DFT results

formula, symmetry, functional, remark, electron effective mass [electron masses]
Mg3 O4 V1, P2/c, DFT (r2SCAN), -, 0.38
F9 Lu1 Sc2, R-3, DFT (PBEsol), doubtful, 5.15
Br5 I3 V4, Cm, LDA+U, not the ground state; doubtful, 2.94
Ca1 O2 Sr1, Pnma, DFT (r2SCAN), -, 0.44